Simulation summary

CdHg$_{3}$Zn$_{2}$Se$_{6}$ (Cm)
functional: PBEsol
heat of formation: -0.39 eV atom⁻¹

KNaYScTe$_{4}$ (P2/m)
functional: rSCAN
remark: doubtful: it includes the strain energy of another functional's geometry
heat of formation: -1.50 eV atom⁻¹

CaCu$_{2}$Au$_{3}$ (P6/mmm)
functional: r2SCAN+SOC
heat of formation: -0.37 eV atom⁻¹

ScHOSe (P2$_{1}$/m)
functional: MACE-MPA-0 (machine-learned potential)
heat of formation: -1.94 eV atom⁻¹

tetragonal BeCdGeS₄ (I4̄, tetragonal)
functional: LDA
heat of formation: -0.69 eV atom⁻¹

chalcopyrite BeSiP$_{2}$
functional: PET-OMAD-S (machine-learned potential)
heat of formation: -0.39 eV atom⁻¹

ScAuSn (P63mc)
functional: WC
remark: doubtful: it includes the strain energy of another functional's geometry
heat of formation: -0.78 eV atom⁻¹

Ni2AuSn (Fm-3m)
functional: LAK
heat of formation: 0.07 eV atom⁻¹

ordered In$_{0.5}$Ga$_{0.5}$S$_{0.5}$Se$_{0.5}$ (R3m)
functional: r2SCAN+D4
heat of formation: -0.67 eV atom⁻¹

ordered SrSe$_{0.25}$S$_{0.75}$ (Cmmm)
functional: PET-OMat-S (machine-learned potential)
heat of formation: -2.13 eV atom⁻¹

tetragonal Y₄FeRuNi₂ (I4/mmm, tetragonal)
functional: HSE06
heat of formation: -0.17 eV atom⁻¹

Ca3Pd2 (Immm)
functional: PBEsol
heat of formation: -0.54 eV atom⁻¹

ordered In$_{0.25}$Ga$_{0.25}$Al$_{0.5}$P (Amm2)
functional: HSE06
heat of formation: -0.56 eV atom⁻¹

Ir$_{2}$InPb (P4/mmm)
functional: MS2
remark: doubtful: it includes the strain energy of another functional's geometry
heat of formation: 0.25 eV atom⁻¹

MgAg2SiSe4 (I-42m)
functional: PBEsol
heat of formation: -0.44 eV atom⁻¹

Al4AsTe3 (I4/mmm)
functional: r2SCAN
heat of formation: -0.21 eV atom⁻¹

ordered In$_{0.25}$Ga$_{0.25}$Al$_{0.5}$Sb$_{0.5}$As$_{0.5}$ (Cm)
functional: HSE06
heat of formation: -0.05 eV atom⁻¹

TiTa2Nb3N6 (P3m1)
functional: LDA
remark: doubtful: it includes the strain energy of another functional's geometry
heat of formation: -1.57 eV atom⁻¹

CuAgHgSnSe4 (I-4)
functional: r2SCAN
heat of formation: -0.32 eV atom⁻¹

CaCd$_{2}$PdPt (Cmcm)
functional: PBEsol
heat of formation: -0.46 eV atom⁻¹

Bi$_{2}$Te$_{3}$ (R3m)
functional: r2SCAN+rVV10
remark: doubtful: it includes the strain energy of another functional's geometry
heat of formation: -0.25 eV atom⁻¹
measured: Bi2Te3 (R-3m): formation enthalpy -77.4 kJ/mol (298 K)

Ga$_{3}$AsSb$_{2}$ (P-4m2)
functional: r2SCAN
heat of formation: -0.28 eV atom⁻¹

In$_{2}$Al$_{5}$As$_{4}$Sb$_{3}$ (R3m)
functional: optB86b-vdW
remark: doubtful: it includes the strain energy of another functional's geometry
heat of formation: -0.24 eV atom⁻¹

Zn$_{2}$AlNO$_{2}$ (Cmc2$_{1}$)
functional: SevenNet-l3i5 (machine-learned potential)
heat of formation: -1.50 eV atom⁻¹

Na$_{2}$BiInTe$_{4}$ (P2/m)
functional: AM05
remark: doubtful: it includes the strain energy of another functional's geometry
heat of formation: -0.51 eV atom⁻¹

Au$_{4}$Cu (I4/mmm)
functional: PBEsol
heat of formation: -0.03 eV atom⁻¹

Sc$_{3}$Ag$_{2}$Zn$_{3}$ (P-62m)
functional: HSE06
heat of formation: -0.21 eV atom⁻¹

BeCd3SeTe3 (R3m)
functional: N12
heat of formation: -0.27 eV atom⁻¹

In$_{2}$SbS (P4/mmm)
functional: PBEsol
heat of formation: -0.24 eV atom⁻¹

ordered Mg$_{0.75}$Cd$_{0.25}$O (Pmm2)
functional: PBEsol
heat of formation: -2.23 eV atom⁻¹

Ti$_{6}$Al$_{2}$P (P-62m)
functional: LDA
remark: doubtful: it includes the strain energy of another functional's geometry
heat of formation: -0.58 eV atom⁻¹

Cs$_{2}$NaAlBr$_{5}$F (I4mm)
functional: LDA
heat of formation: -2.12 eV atom⁻¹